DFT results

Formula; Space group; Functional; Efficiency of one zone of a flat lens at a wavelength of 532 nm [%]
β-TeO2; Pbca; Meep, on r2SCAN with the gap of HSE06; 44
HfN2Nb2O6Ti; P-1; Meep, on r2SCAN with the gap of HSE06; 71
HfO12Pb4Ti3; I4mm; Meep, on r2SCAN with the gap of HSE06; 51
gamma-bismuth tungstate; -; Meep, on r2SCAN with the gap of HSE06; 55
BaCaMgTe3; Pnma; Meep, on r2SCAN with the gap of HSE06; 68
Li2Se4SrTi; I-42m; Meep, on r2SCAN with the gap of HSE06; 70
ordered Mg0.5Zn0.5Se; Pmn21; Meep, on r2SCAN+rVV10 with the gap of HSE06; 52
ordered In0.5Al1.5S3; R3; Meep, on r2SCAN with the gap of HSE06; 71
germanium diselenide; I-42d; Meep, on r2SCAN with the gap of HSE06; 80
TiSi3C4; P3m1; Meep, on r2SCAN with the gap of HSE06; 23
Al2CS; P-3m1; Meep, on r2SCAN with the gap of HSE06; 49
baddeleyite-type niobium oxynitride; -; Meep, on r2SCAN with the gap of HSE06; 81
NNbO5Ti2; P21/c; Meep, on r2SCAN with the gap of HSE06; 75
Al8C5S2; P-3m1; Meep, on r2SCAN with the gap of HSE06; 62
SrLaTiTaO4N2; P1; Meep, on r2SCAN with the gap of HSE06; 72